With r2SCAN ΔSCF on r2SCAN+rVV10 geometries, we obtain for a surface O atom (bonded to Si, and to Zr of the adsorbate; 0.4 Å below the adsorbate-free surface's top heavy atom) beside the adsorbed product of the step O-Zr(NEtMe)3* + O3 → O-Zr(NEtMe)2(NMeCHMe-OOOH)* (earlier: Zr(NEtMe)4 binds at O-H and loses NEtMe as HNEtMe) on α-cristobalite SiO2 (101) with silanol number αOH = 4.9 nm⁻² (single silanols) (θ = 0.61 nm⁻²) (remark: its lab check passed, but had no case like this; the product may have lower forms) a BE(O 1s) relative to E_vac of the surface prior to adsorption (single-line experimental calibration) of 536.11 eV, an O 1s CLS relative to the substrate component of -1.86 eV, an initial-state component of the O 1s binding energy shift with respect to the substrate line of -1.09 eV and a screening component of the substrate-referenced oxygen 1s binding-energy shift of -0.77 eV.

With PBEsol ΔSCF on r2SCAN+rVV10 geometries, we obtain for a surface O atom (bonded to H and Al, and to Al of the adsorbate; 0.2 Å above the adsorbate-free surface's top heavy atom) beside the adsorbed product of the step O-AlMeCl* + O3 → O-AlCl(CH2-OOOH)* (earlier: AlMe2Cl monomer binds at O-H and loses Me as CH4) on hydroxylated α-Al2O3 (0001) facet with bridge-bonded OH at a surface concentration of 15.3/nm² (θ = 0.73 nm⁻²) (remark: its lab check passed, but had no case like this; the product may have lower forms) a BE(O 1s) relative to E_vac of the surface prior to adsorption (single-line experimental calibration) of 536.65 eV and an O 1s CLS relative to the substrate component of 2.31 eV.

With PBEsol ΔSCF on r2SCAN+rVV10 geometries, we obtain for a surface O atom (bonded to 2 Ti, and to Hf of the adsorbate; 1.4 Å below the adsorbate-free surface's top heavy atom; one of 2 alike) beside intact adsorbed HfF4 on surface-hydroxylated anatase TiO2(001) (4.7 OH_t/nm²) (θ = 0.78 nm⁻²) (remark: its lab check passed, but had no case like this; the real surface's full reconstruction is left out) a BE(O 1s) relative to E_vac of the surface prior to adsorption (single-line experimental calibration) of 535.55 eV and an O 1s CLS relative to the substrate component of -0.14 eV.

With r2SCAN ΔSCF on r2SCAN+rVV10 geometries, we obtain for a surface O atom (bonded to Hf, and to V of the adsorbate; 0.1 Å above the adsorbate-free surface's top heavy atom) beside the adsorbed product of the step O-H* + VOCl3 → O-VOCl2* + HCl on HfO2(-111) (monoclinic, hydroxylated, 2.3 terminal OH nm⁻² + 2.3 bridging OH nm⁻²) (θ = 0.76 nm⁻²) (remark: its lab check passed, but had no case like this; the product may have lower forms) a BE(O 1s) relative to E_vac of the surface prior to adsorption (single-line experimental calibration) of 535.87 eV, an O 1s CLS relative to the substrate component of 0.66 eV, an initial-state component of the O 1s binding energy shift with respect to the substrate line of 0.98 eV and a screening component of the substrate-referenced oxygen 1s binding-energy shift of -0.32 eV.

With HSE06 ΔSCF on r2SCAN+rVV10 geometries, we obtain for an O atom (bonded to H and C; donating an H bond to O) of intact adsorbed acetic acid on clean β-Ga2O3(010) slab (θ = 0.73 nm⁻²) (remark: its lab check passed, but had no case like this; the surface is metastable, as it has a lower form; at best metastable, as a reacted form is lower; a bond of the surface opens) a BE(O 1s) relative to E_vac of the surface prior to adsorption (single-line experimental calibration) of 537.48 eV and an O 1s CLS relative to the substrate component of 1.19 eV.

Calculations on a surface O atom (bonded to H and Ta, and to Al of the adsorbate; 0.8 Å below the adsorbate-free surface's top heavy atom; one of 2 alike) beside the adsorbed product of the step O-H* + AlMe2Cl → O-AlMeCl* + CH4 on amorphous Ta2O5 surface with OH at an areal density of 4.7 nm⁻² (θ = 0.79 nm⁻²) with PBEsol ΔSCF on r2SCAN+rVV10 geometries (remark: its lab check passed, but had no case like this; one small patch, and a learned potential made the glass; the surface is metastable, as it has a lower form; the product may have lower forms) yield a BE(O 1s) relative to E_vac of the surface prior to adsorption (single-line experimental calibration) of 536.73 eV and an O 1s CLS relative to the substrate component of 1.39 eV.

With r2SCAN ΔSCF on r2SCAN+rVV10 geometries, we obtain for a surface O atom (bonded to 3 Mo, and to Si of the adsorbate; 0.2 Å above the adsorbate-free surface's top heavy atom) beside reacted SiH2(NEt2)2 (split into C8H21N2Si (on O) and H (on Mo)) on Mo(110) slab with a p(2×1) array of O adatoms in threefold-coordinated hollows (½ monolayer) (θ = 0.55 nm⁻²) (remark: its lab check passed, but had no case like this; other products may be lower) an O 1s core-level binding energy relative to EF (calibrated against one experimental peak) of 531.32 eV.

With PBEsol ΔSCF on r2SCAN+rVV10 geometries, we obtain for an O atom (bonded to C, and to Zn of the surface; O-C 1.30 Å, O-surface Zn 2.07 Å) of intact adsorbed Mo(CO)6 on hydroxylated wurtzite ZnO(0001) surface with 5.6 OH per nm² in bridge sites (θ = 0.92 nm⁻²) (remark: its lab check passed, but had no case like this; the slab has an unscreened polarization field; the slab's own field lowers the top's lines by roughly 0.2 eV against the substrate's; a bond of the surface opens) a BE(O 1s) relative to E_vac of the surface prior to adsorption (single-line experimental calibration) of 534.14 eV and an O 1s CLS relative to the substrate component of 0.61 eV.